TaN(10-11) (P-6m2) on top of Sb(0001) (R-3m) by r2SCAN+rVV10 -> interfacial work of separation 2.37 J m-2, minimum distance across the interface d_min 2.82 angstrom, contact potential difference Φ(film) − Φ(substrate) 0.31 eV
Al3Sc(111) on VB(111) (CrB structure) by r2SCAN+rVV10 -> interfacial work of separation 3.63 J m-2, adhesion work (no more than twice the surface energy of the metal) 3.00 J m-2, contact angle (CA) 0 degrees, metal–substrate distance 1.73 angstrom
F-43m SiC(110) on I-43d Bi4Ge3O12(110) by r2SCAN+rVV10 -> interfacial work of separation 2.37 J m-2, minimum distance across the interface d_min 1.62 angstrom, interface dipole Δ 1.39 eV
SrTa₄O₁₁(11-20) (P6₃22) on top of CdGeAs₂(100) (I-42d) by r2SCAN+rVV10 -> interfacial work of separation 0.86 J m-2, minimum distance across the interface d_min 1.85 angstrom, interface dipole Δ -0.71 eV
Ag₃PS₄(010) (Pmn2₁) on top of RbTbSe₂(0001) (R-3m) by r2SCAN+rVV10 -> interfacial work of separation 0.23 J m-2, minimum distance across the interface d_min 3.27 angstrom, interface dipole Δ 1.95 eV
InN(11-20) (P6₃mc) on top of Xe(110) (Fm-3m) by r2SCAN+rVV10 -> interfacial work of separation 0.21 J m-2, minimum distance across the interface d_min 3.42 angstrom, interface dipole Δ 0.51 eV
ZnGa₂O₄(111) (Fd-3m) on top of InF₃(01-12) (R-3c) by r2SCAN+rVV10 -> interfacial work of separation 1.70 J m-2, minimum distance across the interface d_min 1.89 angstrom, interface dipole Δ -0.31 eV
SrIn₂P₂(10-10) (P6₃/mmc) on top of KDyS₂(10-14) (R-3m) by r2SCAN+rVV10 -> interfacial work of separation 0.67 J m-2, minimum distance across the interface d_min 2.52 angstrom, interface dipole Δ 0.43 eV